Computed values

A-type lanthana, (O_i–Hf_La) defect complex, net charge +1, on the oxygen lattice site with 6 O–La bonds of 2.73 Å | r2SCAN meta-GGA | O Bader charge (one atom, 1.1 Å from the defect center): -0.76 e | O Bader charge (one atom, 2.0 Å from the defect center): -1.32 e | O Bader charge (one atom, 2.2 Å from the defect center): -1.37 e | O Bader charge (one atom, 2.3 Å from the defect center): -1.42 e | O Bader charge (one atom, 2.4 Å from the defect center): -0.76 e | O Bader charge (one atom, 2.9 Å from the defect center): -1.35 e
HfZrO4 (Pc), C on O's site next to Ta on Hf's site, polar orthorhombic phase, Hf and Zr in alternate (001) planes, charge -1, on the O site with 2 Hf at 2.12 to 2.24 Å and 2 Zr at 2.15 to 2.26 Å | r2SCAN meta-GGA | O Bader charge (one atom, 3.9 Å from the defect center): -1.33 e | O Bader charge (one atom, 4.7 Å from the defect center): -1.33 e | O Bader charge (one atom, 4.9 Å from the defect center): -1.32 e
hydroxylated monoclinic HfO2(-111), with 2.3 terminal OH and 2.3 bridging OH per nm², surface O atom (bonded to 2 Hf, and to Ta of the adsorbate; 0.6 Å below the adsorbate-free surface's top heavy atom) beside the adsorbed product of the step O-Ta(NMe2)4* + H2O → O-Ta(NMe2)3(OH)* + HNMe2 (earlier: Ta(NMe2)5 binds at O-H and loses NMe2 as HNMe2), coverage 0.76 per nm² | r2SCAN on r2SCAN+rVV10 geometries (remark: the product may have lower forms) | ground-state QTAIM charge of O: -1.27 e | O Bader charge (core-hole state, incl. hole charge): -0.79 e
m-zirconium dioxide, (Al_Zr–Al_Zr) defect complex, charge state 0 | r2SCAN meta-GGA | avg. Bader charge (2 O sites, 4.0 Å from defect center): -1.40 e | Zr Bader charge (one atom, 4.8 Å from the defect center): 2.66 e | avg. Bader charge (2 Zr sites, 5.1 Å from defect center): 2.65 e